Computed values

## low-density amorphous InGaZnO<sub>4</sub> (4.75 g/cm³), O atom (neighbours Zn at 1.97 Å (which has 5 O), Zn at 2.02 Å (4 O), In at 2.15 Å (5 O), In at 2.23 Å (6 O)), defect-free, quenched sample 2, 1 eV broadening, energy scale calibrated to ZnO's measured peak
r2SCAN with half a core hole results
remark: not checked against measurements; a learned potential made the glass
O K-edge XANES peak height (absolute cross section, peak 1 of 3): 0.97 Mb
peak absorption cross section at the oxygen K edge (2nd peak out of 3): 0.93 Mb
oxygen K-edge X-ray absorption cross section at peak 3 of 3: 0.82 Mb

## amorphous oxide with a metal composition of In:Ga:Zn = 1:3:2, O atom (neighbours Ga at 1.82 Å (which has 4 O), Ga at 1.83 Å (4 O), Zn at 2.11 Å (4 O)), defect-free, quenched sample 2, 1 eV broadening, energy scale calibrated to ZnO's measured peak
r2SCAN with half a core hole results
remark: not checked against measurements; a learned potential made the glass
O K-edge XANES peak height (absolute cross section, peak 1 of 5): 1.07 Mb
peak absorption cross section at the oxygen K edge (2nd peak out of 5): 1.05 Mb
oxygen K-edge X-ray absorption cross section at peak 3 of 5: 0.87 Mb
cross section at the 4th of 5 maxima in the O K-edge XANES: 0.69 Mb
cross section at the 5th of 5 maxima in the O K-edge XANES: 0.47 Mb

## amorphous oxide of In and Zn in the atomic ratio 1:3, O atom (of a hydroxyl; neighbours Zn at 1.97 Å (which has 5 O), In at 2.10 Å (6 O); H at 1.011 Å; 1.01 Å from the defect) at interstitial H (charge +1; as a hydroxyl; nearest metals Zn at 2.3 Å, In at 2.5 Å, Zn at 2.7 Å, Zn at 2.7 Å and Zn at 2.8 Å), 1 eV broadening, energy scale calibrated to ZnO's measured peak
r2SCAN with a full core hole results
remark: not checked against measurements; a learned potential made the glass; includes a lasting rearrangement of the glass
X-ray absorption cross section at the single peak of the oxygen K edge: 1.48 Mb

## amorphous In-Ga-Zn oxide (In:Ga:Zn = 2:1:2), O atom (neighbours Zn at 1.92 Å (which has 4 O), Zn at 2.01 Å (5 O), In at 2.06 Å (4 O), Zn at 2.07 Å (5 O)), defect-free, quenched sample 1, 1 eV broadening, energy scale calibrated to ZnO's measured peak
r2SCAN with a full core hole results
remark: not checked against measurements; a learned potential made the glass
O K-edge XANES peak height (absolute cross section, peak 1 of 4): 1.20 Mb
peak absorption cross section at the oxygen K edge (2nd peak out of 4): 1.13 Mb
oxygen K-edge X-ray absorption cross section at peak 3 of 4: 0.39 Mb
cross section at the 4th of 4 maxima in the O K-edge XANES: 0.39 Mb

## amorphous In-Zn oxide (In:Zn = 1:1), O atom (neighbours Zn at 1.93 Å (which has 5 O), In at 1.99 Å (5 O), In at 2.11 Å (6 O)), defect-free, quenched sample 3, 1 eV broadening, energy scale calibrated to ZnO's measured peak
LAK with a full core hole on r2SCAN geometries results
remark: not checked against measurements; a learned potential made the glass
O K-edge XANES peak height (absolute cross section, peak 1 of 4): 0.75 Mb
peak absorption cross section at the oxygen K edge (2nd peak out of 4): 0.77 Mb
oxygen K-edge X-ray absorption cross section at peak 3 of 4: 0.55 Mb
cross section at the 4th of 4 maxima in the O K-edge XANES: 0.40 Mb

## amorphous oxide with a metal composition of In:Ga:Zn = 4:2:3, O atom (neighbours In at 2.11 Å (which has 5 O), In at 2.14 Å (6 O), In at 2.18 Å (5 O); 2.56 Å from the defect) at an O vacancy (charge +2; the missing O was bonded to 1 In, 2 Ga and 1 Zn; nearest metals In at 2.2 Å, Ga at 2.2 Å, Ga at 2.4 Å, Zn at 3.1 Å and Ga at 3.2 Å), 1 eV broadening, energy scale calibrated to ZnO's measured peak
r2SCAN with half a core hole results
remark: not checked against measurements; a learned potential made the glass; the structure isn't a minimum in HSE06
O K-edge XANES peak height (absolute cross section, peak 1 of 2): 1.36 Mb
peak absorption cross section at the oxygen K edge (2nd peak out of 2): 0.99 Mb

## amorphous In-Ga-Zn oxide (In:Ga:Zn = 4:1:1), O atom (neighbours In at 2.04 Å (which has 5 O), In at 2.08 Å (5 O), In at 2.11 Å (5 O)), defect-free, quenched sample 2, 1 eV broadening, energy scale calibrated to ZnO's measured peak
r2SCAN with a full core hole results
remark: not checked against measurements; a learned potential made the glass
O K-edge XANES peak height (absolute cross section, peak 1 of 4): 0.85 Mb
peak absorption cross section at the oxygen K edge (2nd peak out of 4): 0.86 Mb
oxygen K-edge X-ray absorption cross section at peak 3 of 4: 0.45 Mb
cross section at the 4th of 4 maxima in the O K-edge XANES: 0.43 Mb